Simulation summary

Task: estimate the rev-vdW-DF2 result for Ir(211) slab carrying adsorbed Ir(cyclo[C(CHCH3)CHCHCHCH]).
Answer: shortest bond from adsorbate Ir to surface Ir 2.56 angstrom, shortest C–Ir bond length between adsorbate and surface 2.14 angstrom, Ir–C bond length in the adsorbate 2.07 angstrom and longest intra-adsorbate C-C bond length 1.53 angstrom